- Pnma NiSi(001) on P63/mmc Na3P(0001): r2SCAN+rVV10 d_min (film–substrate) 2.30 Å, interface dipole barrier 2.84 eV
- NdMg2(110)/TaB2(10-11) stack: r2SCAN+rVV10 work of separation (WoS) 2.71 J/m², d_min (film–substrate) 2.45 Å, contact potential difference (CPD) -1.23 eV
- monolayer Sb2Te2Se stacked on monolayer GeI2: r2SCAN+rVV10 interfacial binding energy (Eb) 12.0 meV Å⁻², d_int 3.74 Å, interfacial dipole step ΔV 0.0514 eV
- Pd2Si(10-10)/GdInO3(11-20) stack, fit 2: r2SCAN+rVV10 with HSE06 band edges (remark: this method failed a lab check: a barrier's change between two metals on one substrate; 4f levels left out) n-type Schottky barrier 0.207 eV, p-type Schottky barrier 3.33 eV